Simulation summary

Formula & Symmetry & System & Method & Remark & Result \\
\hline
Cs2RbGaOS2 & P2_1/c & - & DD-r²SCANH with spin-orbit coupling & - & excess of the least direct gap over the band gap by DD-r2SCANH 0.11 eV \\
CsCu$_{3}$S$_{2}$ & P-3m1 & - & r2SCAN & - & bulk modulus 19 GPa \\
ordered MgHf$_{0.5}$Ti$_{0.5}$N$_{2}$ & R-3m & gap: HSE06, wavelength: 248, period: 100, width: 30, height: 150 & PBEsol with the gap of HSE06, with independent particles & - & film's refractive index n at 248 nm 2.66; film's extinction coefficient k at 248 nm 1.45 \\
ErHg$_{3}$(21-30) slab & P6$_{3}$/mmc & - & r2SCAN & perhaps lowered by a distortion & surface energy 0.74 J/m2 \\
ordered Hf$_{2}$Ni$_{2}$GaSb$_{0.5}$As$_{0.5}$ & Pm & - & r2SCAN & - & volume 15.8 Å³/atom \\
Zr$_{3}$C$_{2}$Te & P6$_{3}$/mmc & - & r²SCAN+rVV10 & - & bulk modulus 168 GPa \\
LiYSn & F-43m & temperature: 300 & Boltzmann equation in PET-MAD, on a structure that the potential relaxed and DFT didn't & - & mean lattice thermal conductivity at 300 K by the Boltzmann equation in a learned potential 14.60 W/(m K); lattice thermal conductivity in its best direction at 300 K by the Boltzmann equation in a learned potential 14.60 W/(m K); lattice thermal conductivity in its worst direction at 300 K by the Boltzmann equation in a learned potential 14.60 W/(m K); ratio of the best direction's lattice thermal conductivity to the worst's at 300 K by the Boltzmann equation in a learned potential 1.00; mean lattice thermal conductivity with one isotope of each element at 300 K by the Boltzmann equation in a learned potential 14.96 W/(m K); mean width of the phonons, as a share of their frequency, at 300 K by the Boltzmann equation in a learned potential 1.00 % \\
ordered W$_{0.5}$Mo$_{0.5}$O$_{3}$ & Pm & - & r²SCAN+rVV10 & - & net magnetic moment 0.00 μB/atom \\
Cs$_{4}$NiPdSbP$_{3}$ & P2$_{1}$/m & - & Boltzmann equation in r²SCAN & - & share of the lattice thermal conductivity that is tunnelling between modes at 300 K by the Boltzmann equation in r2SCAN 26.52 %; ratio of the best direction's lattice thermal conductivity to the worst's at 300 K by the Boltzmann equation in r2SCAN 2.21; lattice thermal conductivity in its worst direction at 300 K by the Boltzmann equation in r2SCAN 0.30 W/(m K); mean width of the phonons, as a share of their frequency, at 300 K by the Boltzmann equation in r2SCAN 4.24 %; mean lattice thermal conductivity in r2SCAN at 300 K 0.44 W/(m K) \\
paracostibite (CoSbS) & - & - & an optimally tuned hybrid (PBE-based, with a spin-orbit correction) & - & theoretical excess of the least direct gap over the band gap, by the optimally tuned hybrid 0.02 eV \\
Ag2GeO3 & P-1 & - & r2SCAN & - & shear modulus 20 GPa; Young's modulus 55 GPa \\
LiRuO$_{3}$ & R3c & - & r2SCAN & - & density 5.39 g/cm³; energy above competing phases 12 meV/atom; cohesive energy 4.75 eV/atom \\